Simulation summary

| Crystal | Space group | Case | Method | Remark | Result |
|---|---|---|---|---|---|
| α-cristobalite SiO2(101) surface with 4.9 single silanol groups per nm² | - | band of the Si-O stretch of OH bonded to Si (mixed with the motion of the slab's own bonds; bend of OH bonded to Si; the higher in wavenumber of 2 such; 4 modes per cell) at the reacting site after the step Zn-O-H* + HfCl4 → Zn-O-HfCl3* + HCl (earlier: ZnMe2 binds at O-H and loses Me as CH4, then H2O replaces the grafted group's Me with OH, releasing CH4), simulation cell of 1.6 nm² | r2SCAN+rVV10 | such values missed their lab check in r2SCAN+rVV10; the product may have lower forms | harmonic wavenumber (intensity-weighted mean) 942 cm-1; harmonic wavenumber with D in place of H 932 cm-1 |
| Ru(0001) (clean) | - | band of the symmetric Ru-C stretch of CH3 bonded to three Ru (one mode per cell) at the reacting site after the step SiMe3* → SiMe2* + Me* (earlier: SiMe3(NMe2) dissociates at its bond to NMe2), simulation cell of 1.0 nm² | r2SCAN+rVV10 | such values missed their lab check in r2SCAN+rVV10; the product may have lower forms | harmonic wavenumber 400 cm-1 |
| 4H-carborundum | P6_3mc, #186 | complex formed by N in an interstitial position and C-site S (N_i–S_C), 4H polytype, charge +1, C1 symmetry, local vibrational mode: the highest of 2 found about its light atoms, an asymmetric C-N-Si stretch | r²SCAN | - | harmonic wavenumber 1312 cm-1; harmonic wavenumber (¹⁵N in place of ¹⁴N at the defect's N) 1282 cm-1; harmonic wavenumber (¹³C in place of ¹²C at a C 1.43 Å from the defect's N) 1301 cm-1 |
| otherwise hydrogen-covered silicon (110) face | - | band of the bend of SiH bonded to Ge and two Si (2 modes per cell) beside the reacting site before the step AsH3(g) → AsH2* + H* (at two bonded surface atoms (bare Ge and bare Ge)), simulation cell of 1.3 nm² | rev-vdW-DF2 | - | harmonic wavenumber (intensity-weighted mean) 590 cm-1 |
| hydroxylated α-Al2O3(0001) (15.3 bridging OH/nm²) | - | band of the skeletal bend at C bonded to three C and Ru (the lower in wavenumber of 2 such; one mode per cell) at the reacting site after the step O-H* + Ru(EtCp)2 → O-Ru(EtCp)* + EtCpH, simulation cell of 1.4 nm² | r2SCAN+rVV10 | such values missed their lab check in r2SCAN+rVV10; the product may have lower forms | harmonic wavenumber 591 cm-1 |
| hexagonal lanthanum sesquioxide | - | complex formed by La-site Si and O-site F (Si_La–F_O), charge +2, at a 6-fold site of O, Cs symmetry, local vibrational mode: the 3rd highest of 4, mostly of atoms other than the defect's Si and F | r²SCAN | its lab check passed, but had no case like this | harmonic wavenumber 795 cm-1; harmonic wavenumber (70-site cell, one k-point) 797 cm-1; harmonic wavenumber (³⁰Si in place of ²⁸Si at the defect's Si) 794 cm-1; harmonic wavenumber (¹⁸O in place of ¹⁶O at an O 1.68 Å from the defect's Si) 784 cm-1 |
| amorphous InGaZnO4 surface carrying 6.9 × 10¹⁴ OH/cm² | - | band of the bend of OH bonded to Ga and In (the higher in wavenumber of 2 such; one mode per cell) at the reacting site before the step O-H* + O-SiMe2(NMe2)* → (O)2SiMe2* + HNMe2 (earlier: SiMe2(NMe2)2 binds at O-H and loses NMe2 as HNMe2), simulation cell of 1.2 nm² | rev-vdW-DF2 | such values missed their lab check in r2SCAN+rVV10; one small patch, and a learned potential made the glass | harmonic wavenumber 1297 cm-1 |
| GaN (gallium mononitride) | - | complex formed by Ga-site Mn and Ga-site Be (Mn_Ga–Be_Ga), charge +1, Cs symmetry, local vibrational mode: the 3rd highest of 3 found about its light atoms, in a phonon gap | HSE06 at r2SCAN's lattice | its lab check passed, but had no case like this | harmonic wavenumber 430 cm-1 |
| hydroxylated m-HfO2(-111) surface (OH coverage: 2.3 nm⁻² terminal, 2.3 nm⁻² bridging) | - | band of the bend of OH bonded to two Hf (mixed with the symmetric Hf-O stretch of OH bonded to two Hf; antisymmetric Hf-O stretch of O bonded to four Hf; the 7th highest in wavenumber of 7 such; one mode per cell) at the reacting site before the step O-H* + O-Hf(OH)3* → (O)2Hf(OH)2* + H2O (earlier: HfCl4 binds at O-H and loses Cl as HCl, then H2O replaces the grafted group's Cl with OH, releasing HCl (three times)), simulation cell of 1.3 nm² | rev-vdW-DF2 | such values missed their lab check in r2SCAN+rVV10; less sure, as it couples to atoms that were held | harmonic wavenumber 402 cm-1 |